Computed values

- AlCdON (Pmc2_1): DFT-r2SCAN lattice thermal conductivity in its best direction at 300 K by the Boltzmann equation in r2SCAN 26.15 W/(m K)
- half-Heusler BiPdNd: r2SCAN+rVV10 lattice thermal conductivity in its best direction at 300 K by the Boltzmann equation in r2SCAN 5.25 W/(m K)
- chalcopyrite cadmium germanium phosphide (I-42d): r2SCAN+rVV10 lattice thermal conductivity in its best direction at 300 K by the Boltzmann equation in r2SCAN 14.13 W/(m K)
- Zn2TeSe (R3m): DFT-r2SCAN lattice thermal conductivity in its best direction at 300 K by the Boltzmann equation in r2SCAN 11.47 W/(m K), rise in the lattice thermal conductivity in r2SCAN at 300 K with one isotope of each element 4.49 %
- Al4CdAs4Se (Imm2), temperature: 300: DFT-r2SCAN lattice thermal conductivity in its best direction at 300 K by the Boltzmann equation in r2SCAN 17.38 W/(m K), mean lattice thermal conductivity with one isotope of each element at 300 K by the Boltzmann equation in r2SCAN 12.96 W/(m K), share of the heat-carrying phonons' scattering that is by four-phonon collisions at 300 K by the Boltzmann equation in r2SCAN 11.1 %, free path beyond which half of the heat is carried at 300 K by the Boltzmann equation in r2SCAN 154.1 nm, lattice thermal conductivity along a at 300 K by the Boltzmann equation in r2SCAN 17.38 W/(m K), lattice thermal conductivity along b at 300 K by the Boltzmann equation in r2SCAN 8.23 W/(m K)
- AlRb6Sb3 (P2_1/m): DFT-r2SCAN lattice thermal conductivity in its best direction at 300 K by the Boltzmann equation in r2SCAN 0.36 W/(m K), rise in the lattice thermal conductivity in r2SCAN at 300 K with one isotope of each element 0.06 %
- HfCa6S8 (Fm-3m): DFT-r2SCAN lattice thermal conductivity in its best direction at 300 K by the Boltzmann equation in r2SCAN 5.46 W/(m K)
- LiZnInF6 (P321): DFT-r2SCAN lattice thermal conductivity in its best direction at 300 K by the Boltzmann equation in r2SCAN 1.93 W/(m K)
- NaNiIO6 (P312): DFT-r2SCAN lattice thermal conductivity in its best direction at 300 K by the Boltzmann equation in r2SCAN 18.77 W/(m K)
- chalcopyrite AgInS2 (I-42d): DFT-r2SCAN lattice thermal conductivity in its best direction at 300 K by the Boltzmann equation in r2SCAN 0.98 W/(m K)
- YTlP2Se6 (P2_1): r2SCAN+rVV10 lattice thermal conductivity in its best direction at 300 K by the Boltzmann equation in r2SCAN 0.86 W/(m K)
- TaON (C2/m): DFT-r2SCAN lattice thermal conductivity in its best direction at 300 K by the Boltzmann equation in r2SCAN 12.30 W/(m K)
- CdLiKTe2 (I-4m2), temperature: 300: r2SCAN+rVV10 lattice thermal conductivity in its best direction at 300 K by the Boltzmann equation in r2SCAN 1.06 W/(m K), mean lattice thermal conductivity with one isotope of each element at 300 K by the Boltzmann equation in r2SCAN 0.94 W/(m K), share of the heat-carrying phonons' scattering that is by four-phonon collisions at 300 K by the Boltzmann equation in r2SCAN 20.0 %, free path beyond which half of the heat is carried at 300 K by the Boltzmann equation in r2SCAN 12.3 nm, lattice thermal conductivity along a at 300 K by the Boltzmann equation in r2SCAN 1.06 W/(m K), lattice thermal conductivity along b at 300 K by the Boltzmann equation in r2SCAN 1.06 W/(m K)
- In2Cu2Se3S (C2): r2SCAN+rVV10 lattice thermal conductivity in its best direction at 300 K by the Boltzmann equation in r2SCAN 7.35 W/(m K)
- orthorhombic lanthanum gallate: DFT-r2SCAN lattice thermal conductivity in its best direction at 300 K by the Boltzmann equation in r2SCAN 5.27 W/(m K)
- BeZn3S4 (R3m): DFT-r2SCAN lattice thermal conductivity in its best direction at 300 K by the Boltzmann equation in r2SCAN 19.30 W/(m K)
- GaBiTeO6 (P312): DFT-r2SCAN lattice thermal conductivity in its best direction at 300 K by the Boltzmann equation in r2SCAN 6.02 W/(m K)
- RhMn4S8 (R3m), temperature: 300: DFT-r2SCAN (remark: without scattering by electrons or spins; metallic, and in good metals electrons carry most of the heat; the lattice part leaves out scattering by electrons, so may be too high) lattice thermal conductivity in its best direction at 300 K by the Boltzmann equation in r2SCAN 5.52 W/(m K), mean lattice thermal conductivity with one isotope of each element at 300 K by the Boltzmann equation in r2SCAN 4.83 W/(m K), lattice thermal conductivity along a at 300 K by the Boltzmann equation in r2SCAN 4.46 W/(m K), lattice thermal conductivity along b at 300 K by the Boltzmann equation in r2SCAN 4.46 W/(m K), lattice thermal conductivity along c at 300 K by the Boltzmann equation in r2SCAN 5.52 W/(m K)
- fergusonite lutetium niobate: DFT-r2SCAN lattice thermal conductivity in its best direction at 300 K by the Boltzmann equation in r2SCAN 5.56 W/(m K)
- AlSiO3 (P-31m): r2SCAN+rVV10 lattice thermal conductivity in its best direction at 300 K by the Boltzmann equation in r2SCAN 72.29 W/(m K)
- IrMnO4 (Cmmm), temperature: 300: DFT-r2SCAN (remark: without scattering by electrons or spins; metallic, and in good metals electrons carry most of the heat; the lattice part leaves out scattering by electrons, so may be too high) lattice thermal conductivity in its best direction at 300 K by the Boltzmann equation in r2SCAN 56.80 W/(m K), mean lattice thermal conductivity with one isotope of each element at 300 K by the Boltzmann equation in r2SCAN 39.09 W/(m K), lattice thermal conductivity along a at 300 K by the Boltzmann equation in r2SCAN 31.76 W/(m K), lattice thermal conductivity along b at 300 K by the Boltzmann equation in r2SCAN 27.86 W/(m K), lattice thermal conductivity along c at 300 K by the Boltzmann equation in r2SCAN 56.80 W/(m K)
- monoclinic lead selenate: DFT-r2SCAN lattice thermal conductivity in its best direction at 300 K by the Boltzmann equation in r2SCAN 1.03 W/(m K)
- ZnTe (F-43m): DFT-r2SCAN lattice thermal conductivity in its best direction at 300 K by the Boltzmann equation in r2SCAN 19.12 W/(m K)
- AgCd2GaS4 (Pmn21): DFT-r2SCAN lattice thermal conductivity in its best direction at 300 K by the Boltzmann equation in r2SCAN 2.06 W/(m K), mean lattice thermal conductivity with one isotope of each element at 300 K by the Boltzmann equation in r2SCAN 2.00 W/(m K), share of the heat-carrying phonons' scattering that is by four-phonon collisions at 300 K by the Boltzmann equation in r2SCAN 23.4 %, free path beyond which half of the heat is carried at 300 K by the Boltzmann equation in r2SCAN 89.7 nm, lattice thermal conductivity along a at 300 K by the Boltzmann equation in r2SCAN 2.05 W/(m K), lattice thermal conductivity along b at 300 K by the Boltzmann equation in r2SCAN 1.85 W/(m K)
- CdMg3Te4 (P-4m2): r2SCAN+rVV10 lattice thermal conductivity in its best direction at 300 K by the Boltzmann equation in r2SCAN 6.60 W/(m K), rise in the lattice thermal conductivity in r2SCAN with dispersion forces at 300 K with one isotope of each element 2.5 %
- Cu2CdSnTe3Se (Cm): r2SCAN+rVV10 lattice thermal conductivity in its best direction at 300 K by the Boltzmann equation in r2SCAN 4.54 W/(m K)
- Ca2Sn3O8 (C2/m): DFT-r2SCAN lattice thermal conductivity in its best direction at 300 K by the Boltzmann equation in r2SCAN 12.82 W/(m K)
- pyrochlore Pt2Er2O7, temperature: 300: DFT-r2SCAN lattice thermal conductivity in its best direction at 300 K by the Boltzmann equation in r2SCAN 17.08 W/(m K), mean lattice thermal conductivity with one isotope of each element at 300 K by the Boltzmann equation in r2SCAN 17.18 W/(m K), share of the heat-carrying phonons' scattering that is by four-phonon collisions at 300 K by the Boltzmann equation in r2SCAN 4.3 %, free path beyond which half of the heat is carried at 300 K by the Boltzmann equation in r2SCAN 189.3 nm, lattice thermal conductivity along a at 300 K by the Boltzmann equation in r2SCAN 17.08 W/(m K), lattice thermal conductivity along b at 300 K by the Boltzmann equation in r2SCAN 17.08 W/(m K)
- VCu3S4 (P-43m): DFT-r2SCAN lattice thermal conductivity in its best direction at 300 K by the Boltzmann equation in r2SCAN 8.62 W/(m K)
- Zn3TeS2 (Imm2), temperature: 300: DFT-r2SCAN lattice thermal conductivity in its best direction at 300 K by the Boltzmann equation in r2SCAN 17.31 W/(m K), mean lattice thermal conductivity with one isotope of each element at 300 K by the Boltzmann equation in r2SCAN 17.19 W/(m K), share of the heat-carrying phonons' scattering that is by four-phonon collisions at 300 K by the Boltzmann equation in r2SCAN 17.7 %, free path beyond which half of the heat is carried at 300 K by the Boltzmann equation in r2SCAN 225.2 nm, lattice thermal conductivity along a at 300 K by the Boltzmann equation in r2SCAN 15.80 W/(m K), lattice thermal conductivity along b at 300 K by the Boltzmann equation in r2SCAN 17.31 W/(m K)
- Mg2ZnO3 (Immm), temperature: 300: DFT-r2SCAN lattice thermal conductivity in its best direction at 300 K by the Boltzmann equation in r2SCAN 19.37 W/(m K), mean lattice thermal conductivity with one isotope of each element at 300 K by the Boltzmann equation in r2SCAN 17.61 W/(m K), share of the heat-carrying phonons' scattering that is by four-phonon collisions at 300 K by the Boltzmann equation in r2SCAN 9.9 %, free path beyond which half of the heat is carried at 300 K by the Boltzmann equation in r2SCAN 198.2 nm, lattice thermal conductivity along a at 300 K by the Boltzmann equation in r2SCAN 19.37 W/(m K), lattice thermal conductivity along b at 300 K by the Boltzmann equation in r2SCAN 15.65 W/(m K)
- columbite-type zinc metavanadate: DFT-r2SCAN lattice thermal conductivity in its best direction at 300 K by the Boltzmann equation in r2SCAN 4.37 W/(m K)